We ran rev-vdW-DF2 on an adlayer of atomic N on Al-terminated θ-CuAl2(001) (1.46 nm² cell) (remark: not checked against measurements; the surface itself rearranges; lies above a mixture of thinner and denser layers in rev-vdW-DF2) and found that its ΔE$_f$ per adsorbate at 2.7 nm^-2 vs. N$_2$(g), mean is -1.67 eV, its ΔE$_f$ per adsorbate at 5.5 nm^-2 vs. N$_2$(g), mean is -1.70 eV, its ΔE$_f$ per adsorbate at 8.2 nm^-2 vs. N$_2$(g), mean is -1.76 eV, its ΔE$_f$ per adsorbate at 11.6 nm^-2 vs. N$_2$(g), mean is -1.66 eV, its ΔE$_f$ per adsorbate at 12.3 nm^-2 vs. N$_2$(g), mean is -1.57 eV and its ΔE$_f$ per adsorbate at 13.0 nm^-2 vs. N$_2$(g), mean is -1.54 eV.

When the reaction Ti(CH3)* + H* → Ti* + CH4* on Si-terminated C49-TiSi2(021) (axes a < c < b) is calculated with optB88-vdW//rev-vdW-DF2 (remark: the same calculation in rev-vdW-DF2 missed its lab check; the saddle is only one stage's, and another may be higher; DFT didn't follow the whole path), the E$_a$ relative to separately adsorbed reactants is 0.93 eV.

We ran HISS on molecular O$_2$ at an interstitial site in a-InGaZnO$_4$ with a reduced density of 5.24 g/cm³ (for E$_F$ at the CB minimum and a reservoir of O$_2$ gas, at the edge of a void where it settles at charge 0 as triplet O$_2$, one O having zero metal coordination and its partner attached to Zn at 2.40 Å) (remark: a learned potential made the glass; not checked against measurements, and a related check on crystals missed; without dispersion; one site in one model) and found that its E^f (q = 0) is 0.16 eV, its E^f (q = -1) is -0.87 eV and its E^f (q = -2) is -1.29 eV.

When the point defect S$_\text{O}$ in monoclinic zirconium dioxide (at the O site with 3 Zr neighbors (average distance 2.09 Å), spin moment 0 μB in the +2 charge state and 1 μB in the +1 charge state) is calculated with DFT-HSE06 (remark: it has rearranged away from the named sites; one charge is never the lowest (negative U); such barriers missed their lab check, and real ones can be far lower), the classical e⁻ capture barrier (CCD curve crossing, q$_{initial}$ = +2) is 0.15 eV and the Marcus barrier height for electron trapping at the defect with charge +2 is 0.01 eV.

When the reaction HfCpCl3 → Hf(C5H5)Cl2* + Cl* (HfCpCl3 = trichloro(cyclopentadienyl)hafnium) at a full inhibitor layer of acetylacetone (enol) (bound by Hacac → C5H7O2* + ½ H2; 2.5 per nm²) on pristine Ru(0001) (lateral cell area: 1.57 nm²) is calculated with r2SCAN+rVV10 (remark: the inhibitors move aside, over an unknown barrier), the transition-state Hf–Cl distance (reacting atoms) is 3.10 Å, the transition-state Hf–Ru distance (reacting atoms) is 2.81 Å and the transition-state Cl–Ru distance (reacting atoms) is 2.44 Å.

When the band of the Si-H stretch of SiH3 bonded to Si (the higher in wavenumber of 2 such; one mode per cell) at the reacting site after the step Si2H6(g) → Si2H5* + H* (at the two atoms of one dimer (bare Si and bare Si)) on clean Si0.25Ge0.75(001)-2×1 (2.5 nm² cell) is calculated with DFT-PBEsol (remark: the product may have lower forms), the mean bond distance of the stretching bonds is 1.500 Å.

When the reaction Si(OH)(OtBu)3 → C12H27O4Si* + H* (by O-H scission; Si(OH)(OtBu)3 = tris(tert-butoxy)(hydroxy)silane) on pristine Mo(110) (at a gas pressure of 10 Pa, in a 1.12 nm² simulation cell) is calculated with transition-state theory on optB88-vdW//r2SCAN+rVV10 (remark: r2SCAN+rVV10 missed its lab check on sticking probabilities; crowded by its periodic images; the adsorbed molecule has a nearly broken bond; with estimated vibrations), the log10(r$_{net}$ / s⁻¹) per site at 150 °C, competing reactions neglected is 4.2, the log10(r$_{net}$ / s⁻¹) per site at 250 °C, competing reactions neglected is 4.2, the log10(r$_{net}$ / s⁻¹) per site at 350 °C, competing reactions neglected is 4.1 and the log10(r$_{net}$ / s⁻¹) per site at 450 °C, competing reactions neglected is 4.1.

When the elementary step *Al(acac)Cl2 → *AlCl2 + *acac on Al3Sc(111) (Al/Sc-terminated) (acac: acetylacetonate) is calculated with optB88-vdW//rev-vdW-DF2 (remark: this method puts whole depositions too far uphill), the ΔE of reaction with adsorbates at infinite separation is 0.48 eV.